compound  symmetry  system  method  remark  result
monoclinic hafnium(IV) oxide  P21/c  substitutional Sn impurity at the Hf site next to a substitutional C impurity at the O site, charge -2, on the O site with 4 Hf at 2.14 to 2.25 Å, atom: Sn with 1 C at 2.05 Å and 5 O at 2.07 to 2.34 Å, part of the defect  PBEsol ΔSCF on r2SCAN geometries  such values missed their lab check, which had only other elements  core-level Sn 3d binding-energy shift (relative to Sn on Hf's site at charge 0) -1.21 eV
diamond cubic elemental silicon  Fd-3m  Li interstitial defect next to substitutional Sn, charge +1, atom: Sn with 4 Si at 2.52 to 2.58 Å and 1 Li at 2.78 Å, part of the defect  HSE06 ΔSCF on r2SCAN geometries  such values missed their lab check, which had only other elements; one k-point can split like atoms by about 0.3 eV  core-level Sn 3d binding-energy shift (relative to Sn on Si's site at charge 0) 0.43 eV
cassiterite (tin(IV) oxide)  -  vacant Sn site next to a vacant O site, charge -2, atom: Sn with 5 O at 1.93 to 2.10 Å, 2.3 Å from the defect  PBEsol ΔSCF on r2SCAN geometries  such values missed their lab check, which had only other elements  core-level Sn 3d binding-energy shift (relative to the perfect crystal) -0.41 eV
InGaZnO4  P2/m  Sn on Ga's site next to Zn on Ga's site, Ga and Zn ordered in rows, charge 0, atom: Sn with 5 O at 1.96 to 2.07 Å, part of the defect  PBEsol ΔSCF on r2SCAN geometries  such values missed their lab check, which had only other elements  core-level Sn 3d binding-energy shift (relative to Sn on Ga's site at charge +1) -0.52 eV
α-quartz silicon(IV) oxide  -  vacant Si site next to a substitutional Sn impurity at the Si site, charge 0, atom: Sn with 4 O at 1.91 to 2.02 Å, part of the defect  PBEsol ΔSCF on r2SCAN geometries  such values missed their lab check, which had only other elements  core-level Sn 3d binding-energy shift (relative to Sn on Si's site at charge 0) 0.05 eV
cubic diindium trioxide  -  substitutional Sn impurity at the In site next to a substitutional N impurity at the O site, charge 0, on the In site with 6 O at 2.18 Å, atom: Sn with 1 N at 2.07 Å and 5 O at 2.12 to 2.13 Å, part of the defect  HSE06 ΔSCF on r2SCAN geometries  such values missed their lab check, which had only other elements  core-level Sn 3d binding-energy shift (relative to Sn on In's site at charge +1) -0.75 eV
alpha-tin(II) oxide  P4/nmm  substitutional F impurity at the O site, charge +1, atom: Sn with 3 O at 2.14 to 2.23 Å and 1 F at 2.37 Å, 2.4 Å from the defect  PBEsol ΔSCF on r2SCAN geometries  such values missed their lab check, which had only other elements  core-level Sn 3d binding-energy shift (relative to the perfect crystal) 0.37 eV